Simulation summary

[WC] Pt4Ni3PdSi4 (I-42m): calculated VBM–CBM gap = 0.0 eV
[PET-OMAD-S (machine-learned potential)] In3AsSb2 (P3m1): average volume per atom = 32 Å³/atom
[HSE06+BSE] SrO4Br2 (Ccce): lowest direct exciton binding energy = 2.147 eV
[r2SCAN meta-GGA] rhombohedral perovskite KNbO3: softest optical mode frequency at q = 0 (negative if unstable) = 185.3 cm⁻¹
[rVV10] Ba3Bi2Se6 (R-3m): bulk elastic modulus = 40 GPa
[HSE06 hybrid DFT] La3SnO (Pm-3m), (001) biaxial strain, ε = +1.6% (remark: without LO-TO splitting): top zone-centre optical mode = 357 cm⁻¹
[r²SCAN+D3(BJ)] InAl4Sb3As2 (I-4m2): directionally averaged hole effective mass (harmonic mean) = 0.202 m₀
[GGA-PBEsol] Cu2NiSiSe2Te2 (C2): average volume per atom = 22 Å³/atom